Computed values

Formula & System & Functional & Bond length P-C (the shortest at the defect) [Å] \\
\hline
4H-SiC & (V$_{\mathrm{Si}}$–P$_{\mathrm{Si}}$) defect complex, 4H polytype, charge state -1, point group Cs & HSE06 at r2SCAN's lattice & 1.696 \\